Computed values

r2SCAN+rVV10 gives BaSn2As2 (barium tin arsenide) in P42mc a bulk modulus B0 of 41 GPa. DFT (PBEsol) predicts that a (001)-oriented ordered NbAs0.5P0.5 surface in Pmn21 has a surface energy per unit area of 2.14 J m⁻². r2SCAN meta-GGA predicts that W5Si in P4/mmm has an E_form of 0.09 eV per atom. r2SCAN meta-GGA gives VRuAs (vanadium ruthenium arsenide) in F-43m a net magnetic moment μ of 0.00 μB per atom. DFT (PBEsol) gives AcFe2Ge2 (actinium iron germanide) in I4/mmm a bulk modulus B0 of 109 GPa. r2SCAN meta-GGA gives TaVGe2 (tantalum vanadium germanide) in R3 a cell volume per atom of 15.6 Å³/atom. r2SCAN+rVV10 predicts that WN2O7 in P21 has a density ρ of 4.41 g/cm^3, an energy above the lowest-energy combination of other phases of 94 meV/atom and a cohesive energy of 4.77 eV per atom. a learned potential, on a structure that the potential relaxed and DFT didn't predicts that MnHgGeO4 in Pnma has a volume of the MLFF-optimized structure without DFT optimization of 13.28 Å³/atom, an E_f (MLIP energy and geometry, not DFT-relaxed) of -1.572 eV per atom and a MLIP energy above competing phases (MLIP-relaxed structure, no DFT relaxation) of 73 meV/atom.